Zr₂NbSiO₈ [Cmmm, No. 65] | optB88-vdW | calculated VBM–CBM gap: 0.00 eV
SnSi₂GeO₈ [C2, No. 5], +3.6% axial strain along [010] at fixed cross-section | PET-OMat-S (machine-learned potential) | energy relative to the unstrained structure: 2.181 meV per atom | uniaxial stress (+ tensile, − compressive): 1.231 GPa
CdHgSeTe [R3m], +2% biaxial strain in the (0001) plane | Stillinger-Weber (force field) (remark: without LO-TO splitting) | ω_max(Γ): 235 cm^-1
Na₂CdSi [F4̄3m, No. 216] | PET-MAD-S 1.6 (machine-learned potential) (remark: without LO-TO splitting) | ω_max(Γ): 217 cm^-1
CsLaTi₂Se₆ [P6̄m2, No. 187] | DFT (r2SCAN) | D(E) averaged from about 0.2 eV below to about 0.2 eV above EF: 0.322 states/eV per atom
GdRuNiSi2 [I-4m2], +2.25% uniaxial strain along [001], other dimensions held | SevenNet-l3i5 (machine-learned potential) | energy relative to the unstrained structure: 4.765 meV per atom | uniaxial stress (+ tensile, − compressive): 4.055 GPa
Co₃Cu₃Sn₂ [R3m, No. 160] | PET-OMat-S (machine-learned potential) (remark: without LO-TO splitting) | ω_max(Γ): 210 cm^-1
NbMoSe₄, two-dimensional structure, biaxial in-plane strain ε = +0.8% | DFT (r2SCAN) | work function Φ: 5.65 eV
HfSn₃O₈ [C222, No. 21], -2.25% biaxial strain parallel to (001) | PBE0@PBE | calculated minimum direct band gap: 5.178 eV
Ba₂PbSnCl₈ [P4mm, No. 99] | PBE+D3(BJ) | ΔHf: -1.89 eV per atom
CoNi₄Si₁₀ [R3̄m, No. 166], under an applied pressure of 6 GPa | DFT (PBEsol) | D(E) averaged from about 0.4 eV below to about 0.4 eV above EF: 0.212 states/eV per atom
Sc₂In₂GaN₅ [R3m, No. 160], -0.75% biaxial strain parallel to (0001) | BLYP | energy relative to the unstrained structure: 1.708 meV per atom | average in-plane normal stress (+ tensile, − compressive): -3.003 GPa
WTi₂ReS₈ [P6̄m2, No. 187], +0.8% biaxial strain parallel to (0001) | DFT (PBE) | maximum spin magnetic moment on a single atom: 0.316 Bohr magnetons
Al₂InGaO₆ [R3, No. 146], uniaxially strained by -1.6% along [112̄0] | DFT (PBEsol) | volume per atom: 9.6 Å^3/atom
PbTi₂SnO₆ [P4/mmm, No. 123], under an applied pressure of 3 GPa | SevenNet-l3i5 (machine-learned potential) | lowest optical-branch frequency at the BZ center (negative for an imaginary mode): -178.1 cm^-1
SnGeSeTe, two-dimensional structure, uniaxial strain of -0.8% in the sheet plane, transverse to the shortest primitive vector | HSE06@PBE (remark: doubtful: the step to a band edge, which was taken from another method's bands, may not hold here) | calculated VBM–CBM gap: 0.92 eV
CdZnCl₂Br₂ [Cm, No. 8], +1% biaxial strain parallel to (100) | r²SCAN+D3(BJ) | a: 12.29 Å | length of lattice vector b: 3.811 Å | cell parameter along the c axis: 6.625 Å | calculated density: 4.475 g/cm3 | mean nearest-neighbour (NN) spacing: 2.559 Å | smallest first-neighbour distance of zinc: 2.463 Å
AgAuCd2As2 [R3m], on the lattice of AgAuCd2Sb2 | DFT (PBE) | D(E) averaged from about 0.2 eV below to about 0.2 eV above EF: 0.354 states/eV per atom
PbSnSSe [Pmm2, No. 25] | DFT (PBEsol) (remark: without LO-TO splitting) | ω_max(Γ): 138 cm^-1
LuOs₂Si₂ [I4/mmm, No. 139] | DFT (PBE) | product of resistivity and electron mean free path along the c direction: 9.552 10⁻¹⁶ Ω m²
CoPt2Ni2Si4 [P3m1] | SevenNet-0 (machine-learned potential) | volume per atom: 14.1 Å^3/atom
Ru4SiGe3 [R3] | DFT (PBEsol) | elastic constant C44: 78.11 GPa | ν_VRH: 0.303 | longitudinal sound velocity vl (polycrystalline): 5.777 km s⁻¹ | polycrystalline transverse sound velocity: 3.073 km s⁻¹ | Debye temperature from elastic constants: 426.3 K
ordered Sn₀.₅Ge₀.₅Se [Pmn2₁, No. 31], +3.6% biaxial strain parallel to (010) | rev-vdW-DF2 | a: 4.182 Å | length of lattice vector b: 11.11 Å | cell parameter along the c axis: 4.606 Å | calculated density: 5.419 g/cm3 | mean nearest-neighbour (NN) spacing: 2.677 Å | smallest first-neighbour distance of selenium: 2.574 Å
HfSiC2 [P63mc], +1.5% biaxial strain in the (0001) plane | DFT (PBE) | a: 3.358 Å | cell parameter along the c axis: 11.10 Å | calculated density: 7.067 g/cm3 | mean nearest-neighbour (NN) spacing: 1.985 Å | smallest first-neighbour distance of carbon: 1.899 Å | maximum first-shell C–neighbour separation r_max: 2.213 Å
PbSi₃C₄ [Cm, No. 8] | DFT (PBEsol) | electron band mass: 0.46 m0
InGa3Al2Sb6 [Cm] | HSE06@PBE | calculated minimum direct band gap: 0.825 eV
rock-salt CoO, at the lattice parameters of FeO | DFT (r2SCAN) | mean nearest-neighbour (NN) spacing: 2.138 Å | average of the 6 shortest interatomic distances from the Co site: 2.138 Å
LaAgOS [P3m1, No. 156] | PW91 | calculated VBM–CBM gap: 0.17 eV
InGa₃Se₃S [P3m1, No. 156], +2% biaxial strain parallel to (0001) | PET-OMat-S+D3(BJ) (machine-learned potential) (remark: without LO-TO splitting) | ω_max(Γ): 298 cm^-1
ScGa2AlO6 [P-6m2] | r²SCAN+rVV10 | Debye temperature from elastic constants: 533.1 K
ordered Ga₀.₇₅In₀.₂₅N [P3m1, No. 156] | DFT (PBEsol) | lowest optical-branch frequency at the BZ center (negative for an imaginary mode): 76.11 cm^-1
HgZnS2 [P3m1] | DFT (PBEsol) (remark: doubtful: the gap is so narrow that the bands may be inverted) | hole effective mass (harmonic mean over directions): 0.130 m0